{"formula": "zinc-blende ZnS", "sg": "F-43m", "xc": "r²SCAN", "K_0 [GPa]": 79, "lab value": "bulk modulus 76.9 GPa (sphalerite)"}
{"formula": "tetragonal Ga₅LuNi", "sg": "P4/mmm", "xc": "r²SCAN", "ρ_calc [g cm⁻³]": 8.34, "E_hull (compound itself excluded from the hull) [meV per atom]": -6, "E_coh [eV per atom]": 3.77, "D(E_F) [per eV per atom]": 0.36}
{"formula": "trigonal HN₂Ta₆", "sg": "P3̄1m", "xc": "r²SCAN", "E_f [eV per atom]": -0.66}
{"formula": "rhombohedral CuFeLa₂O₆", "sg": "R3̄", "xc": "r2SCAN+U", "theoretical band gap E_g [eV]": 0.64}
{"formula": "hexagonal Ir₃Sc₂Si", "sg": "P6₃/mmc", "xc": "r²SCAN", "net magnetization [μB per atom]": 0.00}
{"formula": "cubic As₇Re₃(111)", "sg": "Im3̄m", "xc": "r²SCAN", "surface energy per unit area [J/m^2]": 0.98}
{"formula": "aluminum-doped 4H-SiC with a doping concentration of 10^16.5 cm⁻³, grown at 1200 °C and anion share 0.9", "xc": "VASP (PBEsol)", "log₁₀(p/cm⁻³)": 16.35, "acceptor ionisation energy [eV]": 0.160, "dopant supersaturation [eV]": -1.28}
{"formula": "monoclinic Cl₆CsNa₂Y", "sg": "Pc", "xc": "r2SCAN+rVV10", "ρ_calc [g cm⁻³]": 2.87, "E_coh [eV per atom]": 3.95}
{"formula": "LiCe2Os", "sg": "Fm-3m", "case": "(100) surface, another cut", "xc": "r2SCAN+rVV10", "surface energy per unit area [J/m^2]": 1.13}
{"formula": "orthorhombic Al₂Ga₄La₃Sr", "sg": "Amm2", "xc": "r²SCAN", "mean atomic volume [Å³ per atom]": 26.7}
{"formula": "Si: silicon with 1 Cu, 1 Si and 2 H added, in charge state +1, structure 7d1cb1", "xc": "r²SCAN", "energy relative to the starting structure [eV]": -2.10}
{"formula": "cubic Cl₆InLiTl₂", "sg": "Fm3̄m", "xc": "r2SCAN+rVV10, averaged at 300 K", "mean hole effective mass m_h* [m_e]": 1.73}
{"formula": "hexagonal Al₄TbTh", "sg": "P6/mmm", "xc": "r²SCAN", "ρ_calc [g cm⁻³]": 6.22, "E_hull (compound itself excluded from the hull) [meV per atom]": 26, "D(E_F) [per eV per atom]": 0.29}
{"formula": "tetragonal LaRuSb", "sg": "P4/nmm", "xc": "r²SCAN", "E_f [eV per atom]": -0.79}
{"formula": "hexagonal B₂P₃ReSi", "sg": "P6₃mc", "xc": "r²SCAN", "K_0 [GPa]": 166}
{"formula": "orthorhombic yttrium orthoaluminate (YAlO₃)", "sg": "Imma", "xc": "r2SCAN+rVV10", "E_f [eV per atom]": -3.69, "lab value": "YAlO3 (perovskite, Pnma): formation enthalpy -1813.4 kJ/mol (298 K)"}